DFT results

r2SCAN meta-GGA gives Sn_Zr in a sheet of ZrPtSSe3 (site fraction 1/6) (remark: doubtful) a VBM depth below vacuum of 5.83 eV.

r2SCAN+D3(BJ)-ATM gives the (100) face of CaAg2SnS4 in I-42m, no. 121 (12.2 Å thin film) a VBM depth below vacuum of 5.89 eV.

HSE06 hybrid DFT gives the (010) face of ZrSSe in Pnma, no. 62 (3.8 Å thin film) a VBM depth below vacuum of 6.68 eV.

r2SCAN+D3(BJ) predicts that a sheet of LaH2I in R-3m, no. 166 (N = 2 layers) has a VBM depth below vacuum of 6.34 eV.